Simulation summary

Calculations on the reaction BCl* → B* + Cl* (decomposition of an adsorbed fragment; the group's Cl moves to a surface Si atom that is two bonds from its site) bridging the two atoms of one dimer (Si and Si) on clean Si(001)-(2×1) apart from the reaction site (in-plane supercell area 2.36 nm²) with r2SCAN+rVV10 (remark: this method missed its lab check on barriers) yield an activation barrier of 1.17 eV and a reverse barrier of 0.62 eV.

With ωB97M-V//r2SCAN+rVV10 with a CCSD(T) cluster correction, we obtain for the reaction O-SiH2(NEt2)* + H2O + H2O → O-SiH2(OH)* + HNEt2 + H2O (co-reactant's ligand exchange; following O-H* + SiH2(NEt2)2 → O-SiH2(NEt2)* + HNEt2; the grafted Si is bonded to one O of the surface) on low-cristobalite SiO<sub>2</sub>(101) with 4.9 single silanol groups per square nanometre (in-plane supercell area 1.63 nm²) (remark: r2SCAN+rVV10 missed its lab check on barriers; a higher saddle may lie on the way) an activation barrier (from the adsorbed state) of 1.16 eV, a transition-state energy (relative to the separated reactants) of 0.14 eV and a reverse barrier (from an intermediate) of 1.24 eV.